Crystal	Space group	System	Theory	Remark	Result
Pt3Pd5	R-3m	Ni on the Pd site (site 3 of 3), 1/20 substitution	r²SCAN	-	largest local spin magnetic moment μ_spin 1.279 μ_B
In6GaAs6Sb	Cm	Si substituting for As (site 2 of 6), 1 in 18	PET-MAD-S 1.6 (machine-learned potential)	-	substitution energy E_sub 1.43 eV
Mg3ZnAl3Ge2	P-62m	(10-10) surface, 11.7 Å thick	HSE	-	vacuum work function 3.68 eV
GaAlAsSb	Pmc21	-	r²SCAN	-	enthalpy of formation -0.35 eV atom⁻¹
Pd2Au2Bi	P4/mbm	(100) surface, 14.5 Å thick	HSE	-	theoretical electronic band gap 0.00 eV
In3Ga3PSb5	Cm	neutral H interstitial, supercell of 36 atoms	rev-vdW-DF2	-	theoretical gap between the highest occupied and lowest unoccupied levels 0.000 eV
TaO	Pm-3m	(110) surface, 9.9 Å film	GGA-PBEsol	-	vacuum work function 3.54 eV
In3Ga5N8	Cm	Ge substituting for In (site 2 of 3), 1 in 6	MS-PBEl	-	theoretical largest eigenvalue gap in the neighborhood of the Fermi level 0.907 eV; theoretical gap between the highest occupied and lowest unoccupied levels 0.000 eV
Ti2FeAl3	P63/mmc	-	LDA	-	D(E) averaged from about 0.4 eV below to about 0.4 eV above E_F 1.045 states/eV per atom; largest local spin magnetic moment μ_spin 0.001 μ_B
SrIrCoSi2	I-4m2	Rh on the Co site, 1/5 substitution	GGA-PBEsol	-	D(E) averaged from about 0.4 eV below to about 0.4 eV above E_F 0.400 states/eV per atom
YTi2Co3	P4/mmm	-	r2SCAN-L	-	D(E) averaged from about 0.4 eV below to about 0.4 eV above E_F 0.820 states/eV per atom
gamma-titanium monoaluminide	P4/mmm	-	vdW-DF-cx	-	D(E) averaged from about 0.4 eV below to about 0.4 eV above E_F 0.915 states/eV per atom
NbOCl2Br	C2	neutral O vacancy, 30-atom cell, μ_i = μ_i(pure element)	HSE06+D3(BJ)	doubtful: it includes the strain energy of another functional's geometry	ΔE_f 4.75 eV
Ca4Zn4AsP3H4	Cm	-	PET-OMat-S (machine-learned potential)	-	enthalpy of formation -0.70 eV atom⁻¹
NbRu2Al	Fm-3m	Si on the Al site, 1/8 substitution	r²SCAN	-	substitution energy E_sub 0.61 eV
Li2RhO2F	P-3m1	neutral Li vacancy, supercell of 54 atoms	GGA-PBEsol	-	total magnetization of the cell 1 μ_B; largest local spin magnetic moment μ_spin 0.099 μ_B
In2Ga2P3As	P3m1	(11-20) surface, 10.1 Å thick	HSE	-	theoretical E_g^dir 1.940 eV
Pt2Pd	I4/mmm	(110) surface, 3.9 Å thick	HSE	-	vacuum work function 5.60 eV
Mn2Pt10AsP	I4/mmm	-	r²SCAN	-	enthalpy of formation -0.49 eV atom⁻¹
Rh6Sn6SbS5	P1	close pair	LDA	-	theoretical gap between the highest occupied and lowest unoccupied levels 0.000 eV
AgBi3O4Br2	Amm2	(110) surface, 5.9 Å thick	GGA-PBEsol	-	EA 3.15 eV
CaZrP2	R3m	(11-20) surface, 9.4 Å thick	SOGGA	-	vacuum work function 3.87 eV
Zr4Ga2Se3S5	Cm	-	PET-OMat-S (machine-learned potential)	-	mean atomic volume 25.1 Å3/atom
CsScMnBr6	P312	Cl substituting for Br, 5.56% Cl	LDA	-	theoretical largest eigenvalue gap in the neighborhood of the Fermi level 2.178 eV; theoretical gap between the highest occupied and lowest unoccupied levels 2.178 eV
Ti2Ni3Cu3	R32	(10-10) surface, 3.9 Å film	r²SCAN	-	surface energy γ 2.12 J/m²
PtGeSb	P21/c	(001) surface, 11.7 Å thick	HSE	-	vacuum work function 4.64 eV
MgZn2Te3	C2221	(110) surface, 17.7 Å film	r²SCAN	-	surface energy γ 0.46 J/m²
La2TiZnBiAsO2	I212121	-	HSEsol	-	D(E) averaged from about 0.4 eV below to about 0.4 eV above E_F 0.383 states/eV per atom
TmSeO3Cl	Pnma	-	HISS	-	largest local spin magnetic moment μ_spin 1.971 μ_B
HfTiMoSi6	P2	Sc on the Ti site, 1/4 substitution	SevenNet-l3i5 (machine-learned potential)	-	substitution energy E_sub 0.31 eV
Y4RuCu3	P4/mmm	-	GGA-PBEsol	-	enthalpy of formation -0.25 eV atom⁻¹
Ba8Mg	I4/mmm	-	GGA-PBEsol	-	enthalpy of formation 0.02 eV atom⁻¹